Formula; System; Method; Remark; Reaction energy at infinite separation of reactants and products [eV]
•Si≡O3 defect near the interface of SiO₂ on Si-strained Si₀.₇₅Ge₀.₂₅(001); 3.6 Å into the amorphous SiO2 from interface 2, total charge 0, reaction: Si• + HF → Si-F + H; r2SCAN meta-GGA; "one path at one site in one model; not checked against measurements"; -1.05
Si dangling bond back-bonded to three Si atoms near the Al₂O₃/Si(001) interface; 0.9 Å into the Si from interface 1, the upper (001) face of Si against Al2O3, total charge 0, reaction: Si• + HF → Si-F + H; r2SCAN meta-GGA; "one path at one site in one model; not checked against measurements"; 0.60
C dangling bond (backed by three Si, a C adatom over a second-layer C) near the interface of SiO2 on the polar faces of 4H-SiC (model 2); 0.5 Å into the amorphous SiO2 from interface 1, the Si face, (0001), of 4H-SiC against SiO2, total charge 0, reaction: C• + H2 → C-H + H; HISS; "one path at one site in one model; the same calculation in HSE06 missed its lab check"; -0.19
threefold-coordinated Si atom bonded to two Ge and one O close to the interface between a HfO₂/SiO₂ bilayer and Si₀.₇₅Ge₀.₂₅(001) epitaxially strained to Si; 0.4 Å into the Si0.75Ge0.25 from interface 4, the lower (001) face of Si0.75Ge0.25 against SiO2, total charge 0, reaction: Si• + HCl → Si-Cl + H; HISS; "one path at one site in one model; not checked against measurements"; 0.08
a Si dangling bond (backed by three Si) near the interface of HfSiO4 on Si(001); 0.6 Å into the Si from interface 1, the upper (001) face of Si against HfSiO4, total charge 0, reaction: Si• + H2 → Si-H + H; HISS; "one path at one site in one model; the same calculation in HSE06 missed its lab check"; 1.04